DFT results

orthorhombic ordered Mg<sub>0.875</sub>Zn<sub>0.125</sub>O in Cmmm, orthorhombic
functional: DFT (PBEsol)
frequency of the lowest Γ-point optical mode (negative values denote imaginary frequencies): 172.4 cm-1
orientationally averaged electronic relative permittivity ε<sub>r</sub>,∞: 3.376
isotropically averaged refractive index n(λ → ∞): 1.837

ZnTe (zinc telluride), biaxially strained by +1.6% in the (001) plane
functional: PBE+D3(BJ)
frequency of the lowest Γ-point optical mode (negative values denote imaginary frequencies): 190.7 cm-1

rock-salt barium sulfide, +2% uniaxial deformation along [110], cell otherwise fixed
functional: DFT (PBEsol)
frequency of the lowest Γ-point optical mode (negative values denote imaginary frequencies): 134.2 cm-1

delta′-LiAl<sub>3</sub> in Pm-3m, cubic, [111] axis strained uniaxially by +0.75%
functional: DFT-LDA
frequency of the lowest Γ-point optical mode (negative values denote imaginary frequencies): 215.4 cm-1